Calculated properties

At the DFT (PBEsol) level, MgTaNbO6 (P-421m) shows a hole conductivity effective mass (directional harmonic mean) of 1.933 mₑ. At the mBJ level, Al2AsSb (Cm) shows a hole conductivity effective mass (directional harmonic mean) of 0.276 mₑ. According to DFT (PBE), β-NaHSO4 (remark: doubtful) has a hole conductivity effective mass (directional harmonic mean) of 8.246 mₑ. At the revTPSS level, Sn2GeSiN4 (Pmc21) (remark: doubtful) shows a hole conductivity effective mass (directional harmonic mean) of 0.393 mₑ.